First-principles data

According to r2SCAN meta-GGA, Tl4AgF12 [I4/mmm] has a calculated band gap of 0.00 eV.
At the HSE06 hybrid DFT level, ZrMn2Li3Se6 [C2/m, No. 12] shows a calculated band gap of 0.00 eV.
According to HSE06 hybrid DFT, Cr2ScTlO8 [P-3m1, No. 164] has a calculated band gap of 3.70 eV.
According to r2SCAN meta-GGA, IrRh2La6 [P21/c, No. 14] has a calculated band gap of 0.00 eV.